First-principles data

With PBEsol+D3, we obtain for As2 Bi1 Sb1 (space group R3m, #160) (+1% [1-100] uniaxial strain) a N(E) within ~0.2 eV of E_F of 0.229 states/eV per atom, an average electron speed at the Fermi level of 5.705 10⁵ m/s, an energy relative to the unstrained structure of 0.527 meV atom⁻¹ and a stress along the uniaxial loading direction (positive for tension) of 0.678 GPa.

Calculations on Co1 N1 Sc3 (space group Pm-3m, #221) with SCAN yield a N(E) within ~0.2 eV of E_F of 0.945 states/eV per atom, a spin polarization near the Fermi level of 33.98 % and a highest spin magnetic moment among all atomic sites of 1.837 μ_B.

Calculations on Cr7 V1 (space group I4/mmm, #139) with HSE03 yield a N(E) within ~0.2 eV of E_F of 0.459 states/eV per atom.

With optB86b-vdW, we obtain for beta-TiBr3 (under 3 GPa) (remark: doubtful: the average over energy may be far from the value at the Fermi level itself, and can even change the other way) a N(E) within ~0.2 eV of E_F of 0.792 states/eV per atom.

Calculations on Ga2 Hf1 (space group Cmcm, #63) with HSEsol+SOC yield a N(E) within ~0.2 eV of E_F of 0.398 states/eV per atom.

Calculations on Re1 Se1 Te1 (space group P3m1, #156) (at the lattice parameters of CrSeTe) with rVV10 yield a N(E) within ~0.2 eV of E_F of 0.838 states/eV per atom, an average electron speed at the Fermi level of 2.453 10⁵ m/s, a spin polarization near the Fermi level of 71.21 % and a highest spin magnetic moment among all atomic sites of 0.869 μ_B.

With DFT (PBEsol), we obtain for La1 P1 Rh1 (space group I4_1md, #109) a N(E) within ~0.2 eV of E_F of 0.553 states/eV per atom, a direction-averaged ω_p of 3.123 eV, an ab-plane unscreened plasma frequency of 3.352 eV, an intraband plasma frequency ω_p (E ∥ c) of 2.604 eV, a product of resistivity and electron mean free path, averaged over directions of 19.96 10⁻¹⁶ Ω m² and a (ρλ)_ab of 17.58 10⁻¹⁶ Ω m².

With HSE06 hybrid DFT, we obtain for L12 Pt3Cd a N(E) within ~0.2 eV of E_F of 0.726 states/eV per atom and an average electron speed at the Fermi level of 5.384 10⁵ m/s.

With PBEsol+SOC, we obtain for Al6 Cu1 Ir1 (space group P4/mmm, #123) a N(E) within ~0.2 eV of E_F of 0.372 states/eV per atom.

With WC, we obtain for Al2 Ge2 Mg1 (space group P-3m1, #164) a N(E) within ~0.2 eV of E_F of 0.173 states/eV per atom.

With PBEsol+SOC, we obtain for Hf3TiCN3 (space group Pmmm) a N(E) within ~0.2 eV of E_F of 0.353 states/eV per atom.

With r2SCAN meta-GGA, we obtain for HfB (space group Cmcm) (on the lattice of NbB) a N(E) within ~0.2 eV of E_F of 0.523 states/eV per atom, an average electron speed at the Fermi level of 4.422 10⁵ m/s, a direction-averaged ω_p of 5.572 eV and a product of resistivity and electron mean free path, averaged over directions of 9.174 10⁻¹⁶ Ω m².

With DFT-LDA, we obtain for Ni1 Sb1 Ta1 (space group P6_3/mmc, #194) (remark: doubtful) a N(E) within ~0.2 eV of E_F of 0.676 states/eV per atom.

With SCAN, we obtain for Ag3Al (space group Pmm2) (remark: doubtful: the k-mesh, or the interpolation on it, may be too coarse) a N(E) within ~0.2 eV of E_F of 0.282 states/eV per atom.

With HSE06 hybrid DFT, we obtain for Al2 Cu1 Se1 Te3 (space group P1, #1) a N(E) within ~0.2 eV of E_F of 0.384 states/eV per atom.

Calculations on LaPdGe2Si (space group I4mm) (-1% biaxial strain in the (100) plane) with DFT (PBEsol) yield a N(E) within ~0.2 eV of E_F of 0.271 states/eV per atom, an energy relative to the unstrained structure of 1.258 meV atom⁻¹ and an average in-plane stress (tensile positive) of -1.298 GPa.

With DFT (PBEsol), we obtain for Au1 Mg1 Zn1 (space group Pm, #6) (at the lattice parameters of MgRhZn) a N(E) within ~0.2 eV of E_F of 0.233 states/eV per atom, a direction-averaged ω_p of 7.107 eV and a product of resistivity and electron mean free path, averaged over directions of 11.32 10⁻¹⁶ Ω m².

Calculations on Al4 Ge1 Ir5 (space group P4/mmm, #123) (-2% [110] uniaxial strain) with WC yield a N(E) within ~0.2 eV of E_F of 0.297 states/eV per atom.

With DFT (PBEsol), we obtain for Fe1 Nb1 Ti1 (space group Imma, #74) a N(E) within ~0.2 eV of E_F of 0.946 states/eV per atom, a G_VRH of 64.26 GPa, a Hill Young's modulus E_H of 172.7 GPa, a Poisson's ratio ν_H in the Hill approximation of 0.344, a longitudinal acoustic velocity (polycrystalline average) of 6.087 km s⁻¹ and a v_t (polycrystal) of 2.971 km s⁻¹.

With rSCAN, we obtain for L21 CrCo2Al (+1% (001) biaxial strain) a N(E) within ~0.2 eV of E_F of 0.666 states/eV per atom, an average electron speed at the Fermi level of 1.929 10⁵ m/s, a spin polarization near the Fermi level of 88.47 % and a highest spin magnetic moment among all atomic sites of 1.678 μ_B.

With HSE06 hybrid DFT, we obtain for ThCr2Si2-type LaNi2As2 (-0.75% (001) biaxial strain) a N(E) within ~0.2 eV of E_F of 0.288 states/eV per atom, an energy relative to the unstrained structure of 1.241 meV atom⁻¹ and an average in-plane stress (tensile positive) of -1.488 GPa.

With r2SCAN meta-GGA, we obtain for Pd3 W1 (space group I4/mmm, #139) a N(E) within ~0.2 eV of E_F of 0.616 states/eV per atom and an average electron speed at the Fermi level of 4.181 10⁵ m/s.

Calculations on NiAs-type TiS (-2.4% biaxial strain in (10-10), no Poisson relaxation) with DFT (PBEsol) (remark: doubtful: the average over energy may be far from the value at the Fermi level itself, and can even change the other way) yield a N(E) within ~0.2 eV of E_F of 0.540 states/eV per atom.

Calculations on C1 Hf3 N3 Nb1 (space group P4/mmm, #123) with r2SCAN+D3(BJ)-ATM+SOC yield a N(E) within ~0.2 eV of E_F of 0.312 states/eV per atom.